Computed values

Formula; System; Theory; Remark; Result
Cl-adsorbed ZrN(100) (θ = 9.5 Cl/nm², initially adsorbate-free surface); removal of one surface atom as ZrCl4(g), 0.84 nm² cell; RPBE//r2SCAN+rVV10; "not checked against measurements; an upper bound"; removal energy (at the easiest site found, with any ligands taken from the surface) 0.55 eV
a-In–Ga–Zn–O with cation ratio In:Ga:Zn = 10:1:1; "In atom (bonded to 5 O; 2.57 Å from the defect) at an O vacancy (charge +2; the missing O was bonded to 2 In and 1 Zn; nearest metals Zn at 1.7 Å, In at 2.5 Å, In at 2.6 Å, In at 3.4 Å and In at 3.5 Å)"; DFT-r2SCAN; "not checked against measurements; a learned potential made the glass; without the cell's charged background, about 0.2 eV higher per unit of positive charge; with the core hole its sign may differ"; "initial-state In 1s binding-energy shift (relative to its element's mean in the defect-free film) -0.03 eV; initial-state In 1s binding-energy shift (relative to the same atom without the defect) -0.11 eV"
amorphous InGaZnO4 with 6.9 OH per nm²; "F atom (in a molecule with no bond to the surface; bonded to Cl; accepting an H bond from O; one of 2 alike) of intact adsorbed ClF3, coverage 0.86 per nm²"; r2SCAN ΔSCF on r2SCAN+rVV10 geometries; "its lab check passed, but had no case like this; one small patch, and a learned potential made the glass; the surface is metastable, as it has a lower form; at best metastable, as a reacted form is lower; less sure, as electrons probably drifted into a level that the hole pulls down; a charge-transfer final state, so the main line may lie higher"; core-level F 1s binding energy (from the vacuum level of the adsorbate-free surface, calibrated to one measured line) 690.51 eV
a-In–Ga–Zn–O with cation ratio In:Ga:Zn = 1:4:1; "Ga atom (neighbours O at 1.82, 1.86 and 1.95 Å; nearest metal Zn at 2.62 Å; 3.17 Å from the defect) with the most spin in its sphere at an O vacancy holding one H (charge 0; as H on metal; the missing O was bonded to 1 In, 1 Ga and 1 Zn; nearest metals Zn at 2.3 Å, Ga at 2.4 Å, In at 2.6 Å, Ga at 2.9 Å and Zn at 3.1 Å)"; DFT-r2SCAN; "not checked against measurements; a learned potential made the glass; this method's Ga and In couplings were 30 to 70% too small in two measured radicals; the isotropic part lacks core polarization; this form is never the stable one in HSE06"; "isotropic ⁶⁹Ga hyperfine coupling 2318 MHz; principal ⁶⁹Ga hyperfine value (smallest in size) 2252 MHz; principal ⁶⁹Ga hyperfine value (middle in size) 2259 MHz; principal ⁶⁹Ga hyperfine value (largest in size) 2443 MHz"